{"formula": "hexagonal HfB2", "sg": "P6/mmm", "case": "added Mn atom, having replaced one B by kick-out, that B pushed off its site", "xc": "DFT-r2SCAN", "magnetic moment of Mn [μB]": 1.79, "relaxation volume [Å³]": 24.2, "shortest Mn-B distance [Å]": 1.90}
{"formula": "cubic Al", "sg": "Fm-3m", "case": "substitutional Mn-Ti pair (both on Al sites), 108-site supercell, pair separation 4.91 Å, ideal site separation 4.88 Å, 2 common host neighbors, antiparallel spins", "xc": "DFT-r2SCAN", "magnetic moment of Mn [μB]": 3.24, "magnetic moment of Ti [μB]": 0.20}